{"formula": "Y2Ir3GaSi4", "sg": "P-4m2", "case": "Cd substituting for Ga, 1 in 4", "xc": "r2SCAN meta-GGA", "substitution energy [eV]": 0.63}
{"formula": "ordered SnS0.5Te0.5", "sg": "Pmc2_1, #26", "case": "Sb dopant on a Te site (SbTe), 1 in 8", "xc": "MACE-MPA-0 (machine-learned potential)", "remark": "doubtful: it relaxed to a cell whose proportions differ from the given one's by over 8%", "substitution energy [eV]": 0.69}